Calculated properties

r²SCAN+rVV10 predicts that a surface N atom (bonded to 2 Si, and to Si of the adsorbate; 0.2 Å below the adsorbate-free surface's top heavy atom) beside reacted SiH2Cl2 (split into ClH2Si (on N and Si) and Cl (on Si)) on bare (0001)-oriented β-Si$_{3}$N$_{4}$ surface (coverage 0.67 per nm²) (remark: the surface is metastable, as it has a lower form; other products may be lower) has a min. N-Si bond distance of 1.74 angstrom, a maximum N–Si bond length of 1.76 angstrom and a N(surface)-Si(adsorbate) bond distance of 1.71 angstrom.